Calculated properties

Bi on Te's site in zinc-blende CdTe (F-43m) (with the pure elements as reservoirs) was studied in r2SCAN+rVV10 with HSE06 band edges (remark: not checked against measurements), where its formation energy ΔEf with the Fermi level at the center of the bandgap equals 2.04 eV and its lowest-formation-energy charge state at midgap equals -1 e.
Within r2SCAN+rVV10 with HSE06 band edges, Mo_Pb in clausthalite (PbSe) (Δμi = 0 for all elements, relative to the elemental phases) (remark: not checked against measurements) is found to have a formation energy ΔEf with the Fermi level at the center of the bandgap of 1.47 eV and a lowest-formation-energy charge state at midgap of 1 e.
Within rev-vdW-DF2 with HSE06 band edges, F_i in Al1 As8 Ga7 (F-43m, No. 216) (ordered structure, atoms exchanged with the bulk elements) (remark: a lower state may be missing; not checked against measurements) is found to have a formation energy ΔEf with the Fermi level at the center of the bandgap of -2.77 eV and a lowest-formation-energy charge state at midgap of -1 e.
Ba_Nb in trigonal LiNbO3 (Δμi = 0 for all elements, relative to the elemental phases) was studied in rev-vdW-DF2 with HSE06 band edges (remark: not converged with the cell's size; not checked against measurements), where its formation energy ΔEf with the Fermi level at the center of the bandgap equals 6.13 eV and its lowest-formation-energy charge state at midgap equals -3 e.
Within HSE06, Zn_Bi in Aurivillius-phase SrBi2Ta2O9 (Cmc21, No. 36) (Δμi = 0 for all elements, relative to the elemental phases) (remark: not checked against measurements) is found to have a formation energy ΔEf with the Fermi level at the center of the bandgap of 0.69 eV, a lowest-formation-energy charge state at midgap of -1 e, a defect formation energy at the valence band maximum (q = +2) of -0.76 eV and a defect formation energy at the valence band maximum (q = -1) of 2.56 eV.
Within HSE06, Ta_i in C1 N4 Si2 (Aea2, No. 41) (Δμi = 0 for all elements, relative to the elemental phases) (remark: a lower state may be missing; a hybrid suits this metal reservoir poorly; not checked against measurements) is found to have a formation energy ΔEf with the Fermi level at the center of the bandgap of 2.33 eV, a lowest-formation-energy charge state at midgap of -1 e, a defect formation energy at the valence band maximum (q = +4) of -2.29 eV, a defect formation energy at the valence band maximum (q = +3) of -2.20 eV, a defect formation energy at the valence band maximum (q = +2) of -1.62 eV and a defect formation energy at the valence band maximum (q = +1) of -0.15 eV.
Within HSE06, Cr_i in Hf1 O4 Zr1 (P-1, No. 2) (ordered structure, atoms exchanged with the bulk elements) (remark: a lower state may be missing; a hybrid suits this metal reservoir poorly; not checked against measurements) is found to have a formation energy ΔEf with the Fermi level at the center of the bandgap of 0.65 eV, a lowest-formation-energy charge state at midgap of 2 e, a defect formation energy at the valence band maximum (q = +4) of -7.62 eV, a defect formation energy at the valence band maximum (q = +3) of -6.95 eV, a defect formation energy at the valence band maximum (q = +2) of -4.80 eV and a defect formation energy at the valence band maximum (q = +1) of -1.06 eV.
Within r2SCAN with HSE06 band edges, Ag_Si in zircon-type ZrSiO4 (Δμi = 0 for all elements, relative to the elemental phases) (remark: not converged with the cell's size; not checked against measurements) is found to have a formation energy ΔEf with the Fermi level at the center of the bandgap of 11.24 eV and a lowest-formation-energy charge state at midgap of -2 e.
Within r2SCAN with HSE06 band edges, Ru_Sc in bixbyite Sc2O3 (Wyckoff site 8a, coordination number 6 with O ligands, mean distance 2.12 Å, each chemical potential equal to the energy per atom of the pure element) (remark: not checked against measurements) is found to have a formation energy ΔEf with the Fermi level at the center of the bandgap of 7.69 eV and a lowest-formation-energy charge state at midgap of 1 e.
Br_Se in Mg1 Se2 Zn1 (P-4m2, No. 115) (ordered structure, atoms exchanged with the bulk elements) was studied in r2SCAN+rVV10 with HSE06 band edges (remark: not checked against measurements), where its formation energy ΔEf with the Fermi level at the center of the bandgap equals 0.04 eV and its lowest-formation-energy charge state at midgap equals 1 e.
Within rev-vdW-DF2 with HSE06 band edges, In_Sb in Bi1 Sb1 Te3 (P2/m, No. 10) (ordered structure, atoms exchanged with the bulk elements) (remark: an unsure finite-size correction; not checked against measurements) is found to have a formation energy ΔEf with the Fermi level at the center of the bandgap of -0.25 eV and a lowest-formation-energy charge state at midgap of 0.00 e.
Within r2SCAN+rVV10 with HSE06 band edges, H_i in orthorhombic Sb2S3 (Δμi = 0 for all elements, relative to the elemental phases) (remark: a lower state may be missing; not checked against measurements) is found to have a formation energy ΔEf with the Fermi level at the center of the bandgap of 0.13 eV and a lowest-formation-energy charge state at midgap of 1 e.
Within rev-vdW-DF2 with HSE06 band edges, Cl_i in Al1 In1 P2 (P-4m2, No. 115) (Δμi = 0 for all elements, relative to the elemental phases) (remark: a lower state may be missing; not checked against measurements) is found to have a formation energy ΔEf with the Fermi level at the center of the bandgap of 1.25 eV and a lowest-formation-energy charge state at midgap of 1 e.
Within rev-vdW-DF2 with HSE06 band edges, Au_Hf in zircon-type HfSiO4 (Δμi = 0 for all elements, relative to the elemental phases) (remark: not checked against measurements) is found to have a formation energy ΔEf with the Fermi level at the center of the bandgap of 12.40 eV and a lowest-formation-energy charge state at midgap of -2 e.
Within rev-vdW-DF2 with HSE06 band edges, Cu_Zn in Mg1 Se8 Zn7 (F-43m, No. 216) (at the 4b lattice site of an ordered alloy, with 4 selenium neighbours averaging 2.47 Å from the site, atoms exchanged with the pure elemental phases) (remark: not checked against measurements) is found to have a formation energy ΔEf with the Fermi level at the center of the bandgap of 1.44 eV and a lowest-formation-energy charge state at midgap of -1 e.
Within HSE06, F_i in Al3 Ga1 P4 (P-43m, No. 215) (ordered structure, atoms exchanged with the bulk elements) (remark: a lower state may be missing; not checked against measurements) is found to have a formation energy ΔEf with the Fermi level at the center of the bandgap of -2.37 eV, a lowest-formation-energy charge state at midgap of -1 e, a defect formation energy at the valence band maximum (q = +1) of -2.26 eV and a defect formation energy at the valence band maximum (q = -1) of -1.22 eV.